compound & system & theory & remark & E(adsorbed products) − E(separated reactants) [eV] \\
\hline
non-crystalline HfO$_{2}$ with 6.7 surface OH groups per square nanometer & reaction O-H* + HfCp(NMe2)3 → O-Hf(C5H5)(NMe2)2* + HNMe2 (HfCp(NMe2)3 = (cyclopentadienyl)tris(dimethylamido)hafnium) at a full inhibitor layer of 1-octanethiol (bound by OctSH + OH* → C8H17S* + H2O; 4.2 per nm²), less one molecule per cell,, cell footprint 1.19 nm² & optB88-vdW//r2SCAN+rVV10 & not checked against measurements; a spectator ligand has slipped on or left its metal; a surface atom is drawn up, over an unknown barrier; one patch of a glass that a learned potential made & 0.33 \\
bare TiN(100) slab & reaction Y(MeCp)3 → Y(MeCp)2* + MeCp* (Y(MeCp)3 = tris(methylcyclopentadienyl)yttrium), cell footprint 1.16 nm² & optB88-vdW//r2SCAN+rVV10 & not checked against measurements; the path was followed in a higher electronic state & -1.36 \\